DFT results

crystal; space group; system; functional; remark; result; experiment
chalcopyrite CuAlSe₂; I4̄2d; silver substituting for aluminum, 1 in 8; PET-OMat-S (machine-learned potential); -; ΔE_sub 2.1 eV; -
Ba₂Zn₄InGe₃; P4̄m2; neutral missing germanium atom (4-fold site), 30-atom cell, from the pure elements; PBEsol; -; E_f 1.1 eV; -
Y₂ScN₃; Cmc2₁; cadmium substituting for scandium, 25% Cd; r2SCAN; doubtful: the moment doesn't fit the electron count, so bands are partly filled on this k-mesh; "total spin magnetic moment of the cell 0.708 Bohr magnetons; max. atomic spin moment m_s 0.184 Bohr magnetons"; -
KFeAs; P4/nmm; (100) surface, 3.8 Å film; PBEsol+DMFT; -; "long-time d-shell moment in the paramagnet (maximum over sites) 1.958 Bohr magnetons; largest unscreened (instantaneous) d-shell local moment 2.348 Bohr magnetons"; -
rocksalt TmAs; -; -; HSE06; -; net spin moment 0.8 Bohr magnetons per atom; -
Au₆Ag₅Ge(0 1 0) surface; C2/m; 4.3 Å film; HSE12s; -; density of states within about 0.2 eV of the Fermi energy 0.307 states/eV per atom; -
ScO₂(0 1 0) surface; C2/m; 8.4 Å film; r2SCAN+D3(BJ); -; theoretical lowest direct bandgap 3.242 eV; -
Ba3Mg4Zn4; I-42m; neutral Mg-on-Zn antisite, 33-atom cell; HSE06; -; density of states within about 0.4 eV of the Fermi energy 0.682 states/eV per atom; -
La₂Pd₅P₂; P4/mmm; selenium substituting for phosphorus, 1 in 8; r2SCAN; -; "a-axis length 4.248 Å; lattice constant c 9.372 Å; average nearest-neighbor distance at the 5-coordinate dopant site 2.755 Å; atomic volume change ΔΩ/Ω_0 3.455 %"; -
BaO; P6₃/mmc; -; HSEsol; -; theoretical E_g 3.4 eV; BaO (rocksalt, Fm-3m): band gap = 4.0 eV
Ag2V3S6Se; P-62m; (10-10) surface, 14.1 Å film; MS-PBEl; -; density of states within about 0.2 eV of the Fermi energy 0.261 states/eV per atom; -
HgZnTe₂; C222; neutral tellurium on the zinc site (site 2 of 2), 24-atom cell; PBE0-1/3; -; "theoretical widest band gap in the vicinity of the Fermi level 1.590 eV; theoretical gap between the highest occupied and lowest unoccupied levels 1.590 eV"; -
Ca₄GeTe₂S₃; C2; -; r2SCAN; -; "hole conductivity effective mass (directional harmonic mean) 0.626 m_0; median of the energy distribution of optical transitions 4.986 eV; mixing energy relative to Ca₄GeS₅ and Ca₄GeTe₅ in the I4 structure 65.00 meV atom⁻¹"; -
WSTe; -; sheet; HSE06; -; "a-axis length 3.333 Å; thickness between the outermost atoms 3.359 Å"; -
Ge₂C; I4₁/amd; neutral oxygen interstitial defect, 30-atom cell, C-rich; vdW-DF-cx; doubtful: it includes the strain energy of another functional's geometry; E_f -1.4 eV; -
WTiO₄(1 1 0) surface; I4₁md; 4.7 Å film; r2SCAN; -; surface energy 1.3 J/m2; -